Simulation summary

According to HSE06 hybrid DFT, a N monovacancy (VN) in hexagonal boron nitride (at the measured lattice, charge 0, spin 1/2, about Cs symmetry, nucleus: N with 3 B at 1.43 to 1.46 Å, 3.78 Å from the atom with the most spin, mean of 2 alike) has a ¹⁴N Fermi contact hyperfine constant of 3.34 MHz, a dipolar hyperfine coupling T of ¹⁴N (A∥ = A_iso + 2T) of 0.84 MHz, a ¹⁴N NQCC of 0.59 MHz, a η of 0.56, a Voronoi spin population of the atom of 0.012 electrons and a s-projected spin magnetization within the atom's PAW sphere of 0.001 electrons.

At the ωB97M-V//r2SCAN+rVV10 level, the reaction La* + 3 F* + 3 H(Me2amd)(g) → La vacancy + La(Me2amd)3(g) + 3 HF(g) (Me2amd = N,N'-dimethylacetamidinate) at a top La atom (originally bonded to 9 F) on LaF3 (0001) surface (surface unit cell of 1.33 nm²) (remark: r2SCAN+rVV10 missed its lab check on which materials etch) shows an overall reaction energy per removed atom of 8.17 eV.

At the scalar-relativistic ωB97M-V level, an isolated neutral S–Tl atom pair (ΔE = E_pair − ΣE_atom, lowest electronic state identified) (remark: not checked against measurements; lacks spin-orbit coupling, which matters here) shows an interaction energy at a separation of 1 Å of 147.2 eV, an interaction energy at a separation of 1.1 Å of 94.63 eV, an interaction energy at a separation of 1.2 Å of 61.52 eV, an interaction energy at a separation of 1.3 Å of 39.87 eV, an interaction energy at a separation of 1.4 Å of 25.34 eV and an interaction energy at a separation of 1.5 Å of 15.48 eV.

According to PBE0-D3(BJ)//ωB97X-D3(BJ), gaseous Mo(CO)(PMe3) (name: carbonyl(trimethylphosphine)molybdenum) has an electronic energy of the quintet relative to the triplet of 0.20 eV.

According to RPBE-D3//r2SCAN+rVV10, amorphous HfO2 bearing 6.7 OH per nm², with adsorbed NbCl5 (not dissociated, surface concentration 0.84E14 cm-2) (remark: not checked against measurements; one small patch, and a learned potential made the glass; a bond of the surface opens) has an E_ad (negative values indicate attraction to the surface) of -1.98 eV.

According to CCSD(T)//ωB97X-D3(BJ), the gas-phase dissociative ionization e⁻ + dmbd → CH3C(CH2)CCH2⁺ + CH3 + 2 e⁻ (parent molecule: 2,3-dimethyl-1,3-butadiene) has a thermochemical reaction threshold ΔE(0 K) of 11.23 eV.

At the HSE06//r2SCAN+rVV10 level, the reaction HF(g) → HF(surface, split or whole) on initially bare rutile TiO2(110), after adsorbing 1.7 HF per nm² (1.15 nm² cell) (remark: not checked against measurements; a rebuilt layer, which a real surface needn't reach; sensitive to the slab's thickness) shows an integral reaction energy at this coverage, averaged from zero coverage of -1.40 eV and an incremental reaction energy, averaged from 0.9 per nm² up to this coverage of -1.33 eV.

According to rev-vdW-DF2, detachment of C2H4 from surface-bound Ir(C2H4), with both C2H4 and Ir staying adsorbed, on Ir(211) (remark: this method missed its lab check) has an activation energy (E_a) relative to the adsorbed reactant state of 0.67 eV.

According to LC-ωPBE-D3(BJ)/SMD//B3LYP-D4 with no outer waters, the aqueous equilibrium [Co(C2O4)(H2O)4] + C2O4²⁻ ⇌ [Co(C2O4)2(H2O)2]²⁻ + 2 H2O (ligand, in any protonation state: oxalate) (remark: the same calculation in ωB97M-V/SMD missed its lab check; the method's mean absolute error on like measurements is 8.8 log units) has a log K for binding at 25 °C of 10.1.

At the HSE06 hybrid DFT level, substitutional Cu (CuGe) in germanium (Ge) (μ_tot(q = -1) = 2 μB, μ_tot(q = -2) = 1 μB) (remark: the spin is unsure; from an extrapolated curve; such barriers missed their lab check, and real ones can be far lower) shows a height of the crossing point above the initial-state minimum in the configuration coordinate diagram, electron capture at q = -1 of 0.30 eV and a classical hole-capture energy barrier from the crossing of the configuration-coordinate curves, initial charge -2 of 0.87 eV.

According to ωB97M-V//ωB97X-D3(BJ), the gas-phase dissociation Zr(MeCp)2Me → Zr(MeCp)Me + MeCp (remark: not checked against measurements) has a bond dissociation energy at 0 K of 4.76 eV.

At the optB88-vdW//rev-vdW-DF2 level, the reaction of adsorbed H2 with adsorbed Cl to give adsorbed HCl and adsorbed H on the (110) surface of CoSi2 terminated by both Co and Si (remark: the same calculation in rev-vdW-DF2 missed its lab check) shows an E_a relative to separately adsorbed reactants of 1.17 eV.